{"compound": "chalcopyrite ZnSnSb2", "system": "point defect Be(Zn), sublattice concentration 1/8", "method": "DFT (r2SCAN)", "energy of substitution [eV]": 0.4}
{"compound": "HfTiMoCu", "space_group": "P4mm", "system": "neutral point defect V(Hf), 32-atom cell, μ_i = μ_i(pure element)", "method": "optPBE-vdW", "remark": "doubtful: it includes the strain energy of another functional's geometry", "energy of formation [eV]": 3.0}
{"compound": "LiAlSnSe4", "space_group": "Imma", "method": "DFT (r2SCAN)", "m_h* (harmonic average over directions) [m_e]": 0.604, "median of the energy distribution of optical transitions [eV]": 5.321}
{"compound": "Hg3Te2S", "space_group": "C2", "method": "DFT (r2SCAN)", "electron band mass [m_e]": 0.38}
{"compound": "Sr2CaRuO6", "space_group": "P2_1/c", "system": "point defect Ir(Ru), sublattice concentration 1/4", "method": "DFT (PBEsol)", "remark": "doubtful", "D(E) averaged from about 0.4 eV below to about 0.4 eV above E_F [states/eV per atom]": 0.375, "spin polarization near E_F [%]": 43.97, "net spin magnetic moment per cell [μB]": 3.008, "maximum local spin moment [μB]": 1.139}
{"compound": "In6Te4Se3S", "space_group": "P1", "method": "PET-OMat-S (machine-learned potential)", "modulus of rigidity (Hill average) [GPa]": 17.80, "Young's modulus E in the Hill approximation [GPa]": 44.85, "maximum zone-centre phonon frequency ω_max of the modelled cell [cm⁻¹]": 200.7, "Poisson's ratio (Hill)": 0.260, "polycrystalline longitudinal elastic wave velocity v_l [km s⁻¹]": 3.017, "transverse acoustic velocity v_T in polycrystalline form [km s⁻¹]": 1.719}
{"compound": "AgHg2AlSe4", "space_group": "I-42m", "system": "(100) slab, film thickness 15.0 Å", "method": "DFT (LDA)", "CBM depth below vacuum [eV]": 5.5}
{"compound": "AlAsSiS", "system": "Ga substituting for Al in a sheet, 1 in 12", "method": "DFT (r2SCAN)", "remark": "doubtful", "ionization potential [eV]": 6.0}
{"compound": "Ti2GaC MAX phase", "space_group": "P6_3/mmc", "system": "point defect Si(C), 25% Si doping", "method": "hybrid DFT (HSE06)", "D(E) averaged from about 0.4 eV below to about 0.4 eV above E_F [states/eV per atom]": 0.363}
{"compound": "Zr8NbMoGa6", "space_group": "I-42m", "method": "r2SCAN+SOC", "atomic volume [A^3/atom]": 19}
{"compound": "Sc5SbTe4", "space_group": "I4/m", "method": "DFT (r2SCAN)", "D(E) averaged from about 0.4 eV below to about 0.4 eV above E_F [states/eV per atom]": 0.699}
{"compound": "Pd3Ni7", "space_group": "C2/m", "method": "MEAM (force field)", "atomic volume [A^3/atom]": 12}